| crystal | system | method | remark | result |
|---|---|---|---|---|
| 8-layer stack of H-MoTe2 in AbA BcB CaC AbA BcB CaC AbA BcB stacking | anion positions in capital letters, lowest atomic plane first | r2SCAN+rVV10 | not checked against measurements | share of the valence band maximum on layer 6 from the bottom 22 %; share of the valence band maximum on layer 7 from the bottom 52 %; share of the valence band maximum on layer 8 from the bottom 22 %; conduction band minimum relative to the vacuum above (at 0.60 of the way from Γ to K) -4.270 eV; share of the conduction band minimum on layer 1 from the bottom 28 %; share of the conduction band minimum on layer 2 from the bottom 40 % |
| gas-phase protolysis Ir(acac)3 + HCl → Ir(acac)2Cl + Hacac | Hacac: acetylacetone (enol), acac: acetylacetonate | PW6B95-D3(BJ)//ωB97X-D3(BJ) | the same calculation in ωB97M-V missed its lab check on transition metals' reaction enthalpies | reaction enthalpy at 298 K 95.2 kJ/mol |
| a single Mo adatom on Cu(111) with Ta in a quarter of its top layer | - | transition-state theory on PBEsol | not checked against measurements; the adatom is metastable, as it's lower once it enters or rearranges the surface; the adatom is partly embedded, or the surface buckles under it; functionals disagree on its spin; the added element's arrangement is assumed; the prefactor is assumed, and may be tenfold off | rate per path of hopping in the easiest direction (25 °C) 1.4e+06 s⁻¹; rate per path of hopping in the easiest direction (100 °C) 3.7e+07 s⁻¹; rate per path of hopping in the easiest direction (250 °C) 1.7e+09 s⁻¹; rate per path of hopping in the easiest direction (400 °C) 1.6e+10 s⁻¹ |
| gaseous Al(N(CH3)2)2(CH3) | - | PBE0-D3(BJ) | - | dipole moment 0.15 D; HOMO energy -5.85 eV; theoretical HOMO-LUMO gap 5.51 eV; zero-point energy 526.1 kJ/mol; standard entropy at 298 K 458 J/(mol K) |
| (111)-oriented polar orthorhombic Hf0.5Zr0.5O2 (space group Pca2_1) between short-circuited (0001)-oriented ruthenium electrodes | 6 cation planes thick, ordered alloy, hcp Ru strained to fit the film, abrupt single-domain model, polarization counted from cubic fluorite, with 1/2 O removed for each outermost cation at its top interface, polarized toward the top interface | r2SCAN+rVV10 | not checked against measurements | out-of-plane zero-field polarization of the structure in the film's middle (counted from cubic fluorite) 29.3 μC/cm²; electric displacement field in the film's middle 28.8 μC/cm²; out-of-plane strain in the film's middle (relative to the bulk at the same in-plane lattice) 0.2 %; mean out-of-plane polar cation-anion offset in the bulk 0.17 Å |
| AB-type thermal ALD process (A = TiBr4, B = SiH2I2) for TiSi2 on Si-terminated TiSi2(111) in the C54 structure | doses: 10 Pa for 2 s then 100 Pa for 10 s, with 5 s purges | a mean-field microkinetic model on rev-vdW-DF2 (worse than guessing on published processes) | this model missed its lab check; saturation is unsure, as dense layers rebuild the surface; no growth of TiSi2; that may be false, as this functional puts deposition too far uphill | net Si growth per cycle (400 °C) -0.17 atoms/nm²; net Ti growth per cycle (400 °C) -0.082 atoms/nm² |
| CoCp(CO)2 adsorbed on Si(100)-(2×1), with one NH2 and one H on each dimer, and every NH2 on the same side of the row | molecular adsorbate, areal density 0.85 nm⁻² | r2SCAN+rVV10 | - | net Bader charge on the adsorbate -0.01 e; vacuum level shift on adsorption -0.49 eV |
| amorphous Ga-Zn-O with Ga:Zn = 1:5 | Zn atom (bonded to 4 O at 1.95 to 2.06 Å) (the lower in coupling of 2 such), pristine structure from quench run 2 | r2SCAN meta-GGA | such values missed their lab check; a learned potential made the glass | quadrupole coupling C_Q of ⁶⁷Zn -19.9 MHz; field-gradient asymmetry η 0.53 |